Formula, Symmetry, Theory, Result
TiPbSiO5, #15, r2SCAN, principal EFG component V_zz at the Pb site 22.1 ×10²¹ V/m²; lead electric field gradient (EFG) asymmetry parameter 0.88; principal EFG component V_zz at the Ti site -9.06 ×10²¹ V/m²; titanium electric field gradient (EFG) asymmetry parameter 0.41; Ti quadrupolar coupling constant C_Q (absolute value) 54.1 MHz; maximum titanium nuclear quadrupole resonance (NQR) frequency 11.4 MHz
Bi5GaPd4, #12, r2SCAN, principal EFG component V_zz at the Ga site 10.5 ×10²¹ V/m²; gallium electric field gradient (EFG) asymmetry parameter 0.01; Ga quadrupolar coupling constant C_Q (absolute value) 43.2 MHz; maximum gallium nuclear quadrupole resonance (NQR) frequency 21.6 MHz
Al2AuCsBr8, #148, r2SCAN+rVV10, principal EFG component V_zz at the Cs site 0.08 ×10²¹ V/m²; cesium electric field gradient (EFG) asymmetry parameter 0.00; Cs quadrupolar coupling constant C_Q (absolute value) 0.0066 MHz; maximum cesium nuclear quadrupole resonance (NQR) frequency 0.0014 MHz; principal EFG component V_zz at the Al site -0.05 ×10²¹ V/m²; aluminum electric field gradient (EFG) asymmetry parameter 0.00
Co3TeO6, #146, r2SCAN+U, principal EFG component V_zz at the Te site 0.49 ×10²¹ V/m²; tellurium electric field gradient (EFG) asymmetry parameter 0.00
CoLiRb2Br6, #164, r2SCAN+U+rVV10, principal EFG component V_zz at the Rb site 1.46 ×10²¹ V/m²; rubidium electric field gradient (EFG) asymmetry parameter 0.11; Rb quadrupolar coupling constant C_Q (absolute value) 4.72 MHz; maximum rubidium nuclear quadrupole resonance (NQR) frequency 2.37 MHz; principal EFG component V_zz at the Li site 0.027 ×10²¹ V/m²; lithium electric field gradient (EFG) asymmetry parameter 0.10
InMnIBr4, #12, r2SCAN+U+rVV10, principal EFG component V_zz at the Mn site -2.59 ×10²¹ V/m²; manganese electric field gradient (EFG) asymmetry parameter 0.40; Mn quadrupolar coupling constant C_Q (absolute value) 20.7 MHz; maximum manganese nuclear quadrupole resonance (NQR) frequency 6.02 MHz; principal EFG component V_zz at the In site -10.9 ×10²¹ V/m²; indium electric field gradient (EFG) asymmetry parameter 0.59
Na3AgCl6, P21/c, r2SCAN+rVV10, principal EFG component V_zz at the Ag site -14.6 ×10²¹ V/m²; silver electric field gradient (EFG) asymmetry parameter 0.12
K4MnAs2S8, P2/c, r2SCAN+rVV10, principal EFG component V_zz at the Mn site 2.46 ×10²¹ V/m²; manganese electric field gradient (EFG) asymmetry parameter 0.97; Mn quadrupolar coupling constant C_Q (absolute value) 19.6 MHz; maximum manganese nuclear quadrupole resonance (NQR) frequency 5.21 MHz
Np3LaK4S8, #166, r2SCAN+rVV10, principal EFG component V_zz at the La site 5.90 ×10²¹ V/m²; lanthanum electric field gradient (EFG) asymmetry parameter 0.00; La quadrupolar coupling constant C_Q (absolute value) 29.4 MHz; maximum lanthanum nuclear quadrupole resonance (NQR) frequency 6.30 MHz
Ra4PbSe5, I4, r2SCAN+rVV10, principal EFG component V_zz at the Ra site -5.56 ×10²¹ V/m²; radium electric field gradient (EFG) asymmetry parameter 0.74; principal EFG component V_zz at the Pb site -19.7 ×10²¹ V/m²; lead electric field gradient (EFG) asymmetry parameter 0.00
SrCsBr3, #62, r2SCAN+rVV10, principal EFG component V_zz at the Cs site 2.24 ×10²¹ V/m²; cesium electric field gradient (EFG) asymmetry parameter 0.84; Cs quadrupolar coupling constant C_Q (absolute value) 0.186 MHz; maximum cesium nuclear quadrupole resonance (NQR) frequency 0.037 MHz; principal EFG component V_zz at the Sr site 0.55 ×10²¹ V/m²; strontium electric field gradient (EFG) asymmetry parameter 0.81
CsRb2KTe2O6, #150, r2SCAN, principal EFG component V_zz at the Cs site -13.8 ×10²¹ V/m²; cesium electric field gradient (EFG) asymmetry parameter 0.00; Cs quadrupolar coupling constant C_Q (absolute value) 1.15 MHz; maximum cesium nuclear quadrupole resonance (NQR) frequency 0.246 MHz; principal EFG component V_zz at the Rb site 2.52 ×10²¹ V/m²; rubidium electric field gradient (EFG) asymmetry parameter 0.00
La3ScSe6, Cmc21, r2SCAN+rVV10, principal EFG component V_zz at the Sc site -2.57 ×10²¹ V/m²; scandium electric field gradient (EFG) asymmetry parameter 0.33; Sc quadrupolar coupling constant C_Q (absolute value) 13.7 MHz; maximum scandium nuclear quadrupole resonance (NQR) frequency 2.89 MHz
Pd3AuB, Pm-3m, r2SCAN, principal EFG component V_zz at the Pd site 2.34 ×10²¹ V/m²; palladium electric field gradient (EFG) asymmetry parameter 0.00; Pd quadrupolar coupling constant C_Q (absolute value) 37.3 MHz; maximum palladium nuclear quadrupole resonance (NQR) frequency 11.2 MHz; principal EFG component V_zz at the Au site 0.00 ×10²¹ V/m²; principal EFG component V_zz at the B site 0.00 ×10²¹ V/m²
IrLa5Sb2, #62, r2SCAN+rVV10, principal EFG component V_zz at the Sb site -5.59 ×10²¹ V/m²; antimony electric field gradient (EFG) asymmetry parameter 0.12; Sb quadrupolar coupling constant C_Q (absolute value) 73.4 MHz; maximum antimony nuclear quadrupole resonance (NQR) frequency 22.0 MHz
Mg2HfRh4Sn, P4/mmm, r2SCAN, principal EFG component V_zz at the Hf site 2.54 ×10²¹ V/m²; hafnium electric field gradient (EFG) asymmetry parameter 0.00; Hf quadrupolar coupling constant C_Q (absolute value) 207 MHz; maximum hafnium nuclear quadrupole resonance (NQR) frequency 44.3 MHz; principal EFG component V_zz at the Rh site -3.36 ×10²¹ V/m²; rhodium electric field gradient (EFG) asymmetry parameter 0.91
Hf5Nb, P-62m, r2SCAN, principal EFG component V_zz at the Nb site 2.85 ×10²¹ V/m²; niobium electric field gradient (EFG) asymmetry parameter 0.00; Nb quadrupolar coupling constant C_Q (absolute value) 22.1 MHz; maximum niobium nuclear quadrupole resonance (NQR) frequency 3.68 MHz
Li3ZrCl7, Cm, r2SCAN+rVV10, principal EFG component V_zz at the Zr site 1.79 ×10²¹ V/m²; zirconium electric field gradient (EFG) asymmetry parameter 0.42; Zr quadrupolar coupling constant C_Q (absolute value) 7.61 MHz; maximum zirconium nuclear quadrupole resonance (NQR) frequency 2.21 MHz
Zn2Mg6Ba, #123, r2SCAN, principal EFG component V_zz at the Ba site 4.50 ×10²¹ V/m²; barium electric field gradient (EFG) asymmetry parameter 0.00; Ba quadrupolar coupling constant C_Q (absolute value) 25.7 MHz; maximum barium nuclear quadrupole resonance (NQR) frequency 12.8 MHz; principal EFG component V_zz at the Zn site -0.66 ×10²¹ V/m²; zinc electric field gradient (EFG) asymmetry parameter 0.00
Y2CaSe4, #62, r2SCAN+rVV10, principal EFG component V_zz at the Ca site -0.70 ×10²¹ V/m²; calcium electric field gradient (EFG) asymmetry parameter 0.89; Ca quadrupolar coupling constant C_Q (absolute value) 0.690 MHz; maximum calcium nuclear quadrupole resonance (NQR) frequency 0.135 MHz
Ti4Ni2C, Fd-3m, r2SCAN, principal EFG component V_zz at the Ni site -0.14 ×10²¹ V/m²; nickel electric field gradient (EFG) asymmetry parameter 0.00; Ni quadrupolar coupling constant C_Q (absolute value) 0.529 MHz; maximum nickel nuclear quadrupole resonance (NQR) frequency 0.265 MHz; principal EFG component V_zz at the C site 0.02 ×10²¹ V/m²
Np3YCs4S8, #166, r2SCAN+rVV10, principal EFG component V_zz at the Y site 2.19 ×10²¹ V/m²; yttrium electric field gradient (EFG) asymmetry parameter 0.00
PtBa6As2N, #14, r2SCAN+rVV10, principal EFG component V_zz at the As site -3.35 ×10²¹ V/m²; arsenic electric field gradient (EFG) asymmetry parameter 0.48; As quadrupolar coupling constant C_Q (absolute value) 25.2 MHz; maximum arsenic nuclear quadrupole resonance (NQR) frequency 13.1 MHz; principal EFG component V_zz at the N site 1.01 ×10²¹ V/m²; nitrogen electric field gradient (EFG) asymmetry parameter 0.88
IrRuZrY, #99, r2SCAN, principal EFG component V_zz at the Ru site 2.76 ×10²¹ V/m²; ruthenium electric field gradient (EFG) asymmetry parameter 0.00; Ru quadrupolar coupling constant C_Q (absolute value) 30.7 MHz; maximum ruthenium nuclear quadrupole resonance (NQR) frequency 9.20 MHz